Simulation summary

Q: What does DFT-PBEsol give for Na<sub>4</sub>H<sub>2</sub>O<sub>2</sub>BrCl (Pm, no. 6)?
A: The atomic volume is 15.8 Å3/atom.

Q: What does N12 give for MgCdS<sub>2</sub> (R3m, no. 160)?
A: The atomic volume is 23.3 Å3/atom.

Task: estimate the DFT-r2SCAN result for BaTiV<sub>2</sub>O<sub>8</sub> (P-3m1, no. 164).
Answer: atomic volume 15.6 Å3/atom

Task: estimate the SevenNet-l3i5 (machine-learned potential) result for cubic Ni<sub>4</sub>N.
Answer: atomic volume 10.2 Å3/atom

Task: estimate the DFT-r2SCAN result for SrIrZn2 (R3m).
Answer: atomic volume 22.1 Å3/atom

Q: What does DFT-PBEsol give for MgSe2 (R-3m) (+1.2% biaxial strain in the (0001) plane)?
A: The atomic volume is 25.0 Å3/atom.

Q: What does OFR2 give for Y<sub>2</sub>TeS (R3m, no. 160)?
A: The atomic volume is 24.2 Å3/atom.

Q: What does DFT-r2SCAN give for LuLiO<sub>2</sub> (P6<sub>3</sub>/mmc, no. 194)?
A: The atomic volume is 14.2 Å3/atom.

Q: What does r2SCAN+SOC give for ZrNi<sub>4</sub>Ag (F-43m, no. 216) (+1.2% isotropic strain within the (001) plane)?
A: The atomic volume is 13.1 Å3/atom.

Q: What does vdW-DF3-opt2 give for NbAu<sub>3</sub> (P4/mmm, no. 123)?
A: The atomic volume is 17.4 Å3/atom.

Task: estimate the BEEF-vdW result for W<sub>2</sub>N (P6<sub>3</sub>/mmc, no. 194) (+4.5% isotropic strain within the (10-10) plane).
Answer: atomic volume 12.9 Å3/atom

Q: What does MS1 give for RhCu2 (Immm)?
A: The atomic volume is 12.2 Å3/atom.

Task: estimate the DFT-r2SCAN result for CSi<sub>4</sub> (C2/m, no. 12).
Answer: atomic volume 15.7 Å3/atom

Q: What does DFT (LDA) give for Ta4Mo (R-3m)?
A: The atomic volume is 16.7 Å3/atom.

Task: estimate the SG4 result for Ta4ZnC2S (P-6m2).
Answer: atomic volume 13.6 Å3/atom

Q: What does GAM give for Y<sub>3</sub>CuAl<sub>3</sub>Ge<sub>2</sub> (P-62m, no. 189)?
A: The atomic volume is 19.3 Å3/atom.